DFT results

crystal & case & method & shortest bond from adsorbate Ir to surface Ir [Å] & shortest bond from adsorbate C to surface Ir [Å] & Ir-C bond length within the adsorbate [Å] & longest C-O bond length within the adsorbate [Å] & longest Ir-O bond length within the adsorbate [Å] & longest C-C bond length within the adsorbate [Å] \\
\hline
Ir(hfac)(CO)2 adsorbed on Ir(111) precovered with 1.2 hfac per nm² & 1.61 nm² cell, hfac: hexafluoroacetylacetonate & rev-vdW-DF2 & 2.60 & 1.94 & 2.07 & 1.28 & 2.05 & 1.54 \\